Simulation summary

At the TPSS level, Al$_{4}$CuCo (P4/mmm) (on the lattice of IrCuAl4) shows a density of states within about 0.2 eV of the Fermi level of 0.528 states/eV per atom.